{"formula": "the gas-phase dissociative electron attachment e⁻ + imidazole → C3H3N2 (SMILES C1=CN=C[N]1) + H⁻", "xc": "r²SCAN-D4//ωB97X-D3(BJ)", "remark": "not checked against measurements", "thermodynamic threshold energy at 0 K [eV]": 3.29}
{"formula": "4-atom Ni cluster adsorbed on Si(111) whose top Si atoms each carry one CH3", "case": "most favorable adsorption geometry found, cluster unreacted with the surface", "xc": "rev-vdW-DF2", "remark": "the same calculation in r2SCAN+rVV10 missed its lab check; may include a change of the surface itself; an atom lies within the surface; the flat form isn't level", "formation energy per atom with respect to bulk metal [eV]": 0.87, "energy cost of dividing into two surface-bound clusters with 2 and 2 atoms [eV]": 2.55}